compound & case & theory & max. bond angle C-Co-I [°] \\
\hline
gaseous CoI(CO)3⁻ & doublet, anion of: tricarbonyliodocobalt & ωB97X-D3(BJ) & 112 \\